Simulation summary

[ωB97M-V/SMD//B3LYP-D4] third intermediate in the aqueous cleavage of the Ge-O bond of Ge(OH)F2-OGe(OH)3 (a cluster model of GeO2) by H2O2 (keeping its O-O bond), 3 further explicit waters, etchant at 1 mol/L, associative path; at this point: adduct: Ge–O(leaving group) Wiberg bond index = 0.58, partial charge on the central Ge from IAO population analysis = 1.76 e, charge of the departing O atom in the intrinsic atomic orbital basis = -0.93 e
[ωB97M-V/SMD//B3LYP-D4] second intermediate in the aqueous cleavage of the Ge-O bond of Ge(OH)3-OSiH3 (a cluster model of SiGe's oxide) by HCl, 3 further explicit waters, etchant at 1 mol/L, its parts already together, associative path; at this point: adduct: Ge–O(leaving group) Wiberg bond index = 0.38, partial charge on the central Ge from IAO population analysis = 1.60 e, charge of the departing O atom in the intrinsic atomic orbital basis = -0.84 e, Ge-Cl Wiberg bond order (new bond) = 0.67
[ωB97M-V/SMD//B3LYP-D4] the fourth transition state in the aqueous cleavage of the Ge-O bond of Ge(OH)F2-OGe(OH)3 (a cluster model of GeO2) by acid hydrolysis with H3O⁺, 3 further explicit waters, etchant at 1 mol/L, associative path; at this point: Ge-O breaks and H transfer: Ge–O(leaving group) Wiberg bond index = 0.07, partial charge on the central Ge from IAO population analysis = 1.85 e, charge of the departing O atom in the intrinsic atomic orbital basis = -0.83 e
[ωB97M-V/SMD//B3LYP-D4] the second intermediate in the aqueous cleavage of the Ge-O bond of Ge(OH)3-OGeH3 (a cluster model of GeO2) by HF2⁻, 3 further explicit waters, etchant at 1 mol/L, associative path; at this point: adduct: Ge–O(leaving group) Wiberg bond index = 0.39, partial charge on the central Ge from IAO population analysis = 1.76 e, charge of the departing O atom in the intrinsic atomic orbital basis = -0.79 e, Ge-F Wiberg bond order (new bond) = 0.50
[ωB97M-V/SMD//B3LYP-D4] the fifth transition state in the aqueous cleavage of the Ge-O bond of GeF3-OGe(OH)3 (a cluster model of GeO2) by HF, 3 further explicit waters, etchant at 1 mol/L, associative path; at this point: Ge-O breaks: Ge–O(leaving group) Wiberg bond index = 0.04, partial charge on the central Ge from IAO population analysis = 1.90 e, charge of the departing O atom in the intrinsic atomic orbital basis = -0.85 e
[ωB97M-V/SMD//B3LYP-D4] intermediate in the aqueous cleavage of the Ge-O bond of GeH3-OH by HCl, 3 further explicit waters, etchant at 1 mol/L, its parts already together, associative path; at this point: adduct: Ge–O(leaving group) Wiberg bond index = 0.24, partial charge on the central Ge from IAO population analysis = 0.66 e, charge of the departing O atom in the intrinsic atomic orbital basis = -0.74 e, Ge-Cl Wiberg bond order (new bond) = 0.59
[ωB97M-V/SMD//B3LYP-D4] 2nd TS for Ge-O cleavage with OH⁻(aq) as the etching species and the Ge(OH)₃-OGe(OH)₃ cluster standing in for GeO₂, 3 further explicit waters, etchant at 1 mol/L, associative path; at this point: Ge-O breaks: Ge–O(leaving group) Wiberg bond index = 0.18, partial charge on the central Ge from IAO population analysis = 1.73 e, charge of the departing O atom in the intrinsic atomic orbital basis = -1.00 e
[ωB97M-V/SMD//B3LYP-D4] the fourth intermediate in the aqueous cleavage of the Ge-O bond of GeF3-OSiH3 (a cluster model of SiGe's oxide) by HCl, 3 further explicit waters, etchant at 1 mol/L, its parts already together, associative path; at this point: adduct: Ge–O(leaving group) Wiberg bond index = 0.32, partial charge on the central Ge from IAO population analysis = 1.68 e, charge of the departing O atom in the intrinsic atomic orbital basis = -0.80 e, Ge-Cl Wiberg bond order (new bond) = 0.73
[ωB97M-V/SMD//B3LYP-D4] first intermediate in the aqueous cleavage of the Ge-O bond of Ge(OH)3-OSiH3 (a cluster model of SiGe's oxide) by HCl, 3 further explicit waters, etchant at 1 mol/L, its parts already together, associative path; at this point: adduct: Ge–O(leaving group) Wiberg bond index = 0.57, partial charge on the central Ge from IAO population analysis = 1.63 e, charge of the departing O atom in the intrinsic atomic orbital basis = -0.96 e, Ge-Cl Wiberg bond order (new bond) = 0.49
[ωB97M-V/SMD//B3LYP-D4] third transition state in the aqueous cleavage of the Ge-O bond of GeCl2(OH)-OGeH3 (a cluster model of GeO2) by H2O2 (keeping its O-O bond), 3 further explicit waters, etchant at 1 mol/L, associative path; at this point: Ge-O breaks: Ge–O(leaving group) Wiberg bond index = 0.17, partial charge on the central Ge from IAO population analysis = 1.42 e, charge of the departing O atom in the intrinsic atomic orbital basis = -0.83 e
[ωB97M-V/SMD//B3LYP-D4] the first intermediate in the aqueous cleavage of the Ge-O bond of Ge(OH)3-OSi(OH)3 (a cluster model of SiGe's oxide) by HCl, 3 further explicit waters, etchant at 1 mol/L, its parts already together, associative path; at this point: adduct: Ge–O(leaving group) Wiberg bond index = 0.69, partial charge on the central Ge from IAO population analysis = 1.66 e, charge of the departing O atom in the intrinsic atomic orbital basis = -0.98 e, Ge-Cl Wiberg bond order (new bond) = 0.43
[ωB97M-V/SMD//B3LYP-D4] intermediate in the aqueous cleavage of the Ge-O bond of Ge(OH)3-OGeH3 (a cluster model of GeO2) by acid hydrolysis with H3O⁺, 3 further explicit waters, etchant at 1 mol/L, associative path; at this point: adduct: Ge–O(leaving group) Wiberg bond index = 0.50, partial charge on the central Ge from IAO population analysis = 1.75 e, charge of the departing O atom in the intrinsic atomic orbital basis = -0.78 e
[ωB97M-V/SMD//B3LYP-D4] third intermediate in the aqueous cleavage of the Ge-O bond of Ge(OH)F2-OGe(OH)3 (a cluster model of GeO2) by HCl, 3 further explicit waters, etchant at 1 mol/L, its parts already together, associative path; at this point: adduct: Ge–O(leaving group) Wiberg bond index = 0.38, partial charge on the central Ge from IAO population analysis = 1.65 e, charge of the departing O atom in the intrinsic atomic orbital basis = -0.78 e, Ge-Cl Wiberg bond order (new bond) = 0.71
[ωB97M-V/SMD//B3LYP-D4] TS2 for cleavage of the Ge–O bond of the GeO₂ model cluster Ge(OGeH₃)(OH)₂-OGeH₃ by HCl in water, 3 further explicit waters, etchant at 1 mol/L, its parts already together, associative path; at this point: Ge-O breaks: Ge–O(leaving group) Wiberg bond index = 0.16, partial charge on the central Ge from IAO population analysis = 1.59 e, charge of the departing O atom in the intrinsic atomic orbital basis = -0.83 e
[ωB97M-V/SMD//B3LYP-D4] transition state in the aqueous cleavage of the Ge-O bond of Ge(GeH3)3-OH (a cluster model of germanium) by HF, 3 further explicit waters, etchant at 1 mol/L, direct path with no adduct; at this point: Ge-F forms, Ge-O breaks and 4 H transfers: Ge–O(leaving group) Wiberg bond index = 0.52, partial charge on the central Ge from IAO population analysis = 0.46 e, charge of the departing O atom in the intrinsic atomic orbital basis = -0.87 e, Wiberg bond index of the forming Ge–F bond = 0.20
[ωB97M-V/SMD//B3LYP-D4] first transition state in the aqueous cleavage of the Ge-O bond of GeH(GeH3)2-OH (a cluster model of germanium) by H2O2 (keeping its O-O bond), 3 further explicit waters, etchant at 1 mol/L, associative path; at this point: Ge-O forms and 2 H transfers: Ge–O(leaving group) Wiberg bond index = 0.49, partial charge on the central Ge from IAO population analysis = 0.57 e, charge of the departing O atom in the intrinsic atomic orbital basis = -0.90 e, Wiberg bond index of the forming Ge–O bond = 0.33
[ωB97M-V/SMD//B3LYP-D4] first transition state in the aqueous cleavage of the Ge-O bond of Ge(OH)3-OSiH3 (a cluster model of SiGe's oxide) by acetic acid, 3 further explicit waters, etchant at 1 mol/L, associative path; at this point: Ge-O forms and H transfer: Ge–O(leaving group) Wiberg bond index = 0.72, partial charge on the central Ge from IAO population analysis = 1.76 e, charge of the departing O atom in the intrinsic atomic orbital basis = -0.98 e, Wiberg bond index of the forming Ge–O bond = 0.10
[ωB97M-V/SMD//B3LYP-D4] the second transition state in the aqueous cleavage of the Ge-O bond of Ge(OH)2F-OSiH3 (a cluster model of SiGe's oxide) by H2O2 (keeping its O-O bond), 3 further explicit waters, etchant at 1 mol/L, associative path; at this point: H transfer: Ge–O(leaving group) Wiberg bond index = 0.47, partial charge on the central Ge from IAO population analysis = 1.76 e, charge of the departing O atom in the intrinsic atomic orbital basis = -0.89 e
[ωB97M-V/SMD//B3LYP-D4] second intermediate in the aqueous cleavage of the Ge-O bond of GeF3-OSiH3 (a cluster model of SiGe's oxide) by H3PO4, 3 further explicit waters, etchant at 1 mol/L, associative path; at this point: adduct: Ge–O(leaving group) Wiberg bond index = 0.58, partial charge on the central Ge from IAO population analysis = 1.82 e, charge of the departing O atom in the intrinsic atomic orbital basis = -0.96 e
[ωB97M-V/SMD//B3LYP-D4] fourth transition state in the aqueous cleavage of the Ge-O bond of Ge(OH)2F-OSiH3 (a cluster model of SiGe's oxide) by HF, 3 further explicit waters, etchant at 1 mol/L, associative path; at this point: H transfer: Ge–O(leaving group) Wiberg bond index = 0.46, partial charge on the central Ge from IAO population analysis = 1.77 e, charge of the departing O atom in the intrinsic atomic orbital basis = -0.89 e
[ωB97M-V/SMD//B3LYP-D4] third transition state in the aqueous cleavage of the Ge-O bond of Ge(OH)3-OSi(OH)3 (a cluster model of SiGe's oxide) by H3PO4, 3 further explicit waters, etchant at 1 mol/L, associative path; at this point: Ge-O breaks: Ge–O(leaving group) Wiberg bond index = 0.17, partial charge on the central Ge from IAO population analysis = 1.78 e, charge of the departing O atom in the intrinsic atomic orbital basis = -0.88 e
[ωB97M-V/SMD//B3LYP-D4] Ge(OH)₃-OGeH₃ cluster model of GeO₂ at the first transition state of germanium–oxygen bond scission by HF₂⁻ in water, 3 further explicit waters, etchant at 1 mol/L, associative path; at this point: Ge-F forms: Ge–O(leaving group) Wiberg bond index = 0.74, partial charge on the central Ge from IAO population analysis = 1.74 e, charge of the departing O atom in the intrinsic atomic orbital basis = -0.92 e, Wiberg bond index of the forming Ge–F bond = 0.17
[ωB97M-V/SMD//B3LYP-D4] TS2 for cleavage of the Ge–O bond of the GeO₂ model cluster Ge(OH)₃-OGeH₃ by H₃PO₄ in water, 3 further explicit waters, etchant at 1 mol/L, associative path; at this point: H transfer: Ge–O(leaving group) Wiberg bond index = 0.60, partial charge on the central Ge from IAO population analysis = 1.74 e, charge of the departing O atom in the intrinsic atomic orbital basis = -0.82 e
[ωB97M-V/SMD//B3LYP-D4] the first transition state in the aqueous cleavage of the Ge-O bond of GeH3-OH by HCl, 3 further explicit waters, etchant at 1 mol/L, its parts already together, associative path; at this point: Ge-Cl forms and 2 H transfers: Ge–O(leaving group) Wiberg bond index = 0.63, partial charge on the central Ge from IAO population analysis = 0.77 e, charge of the departing O atom in the intrinsic atomic orbital basis = -0.85 e, Wiberg bond index of the forming Ge–Cl bond = 0.14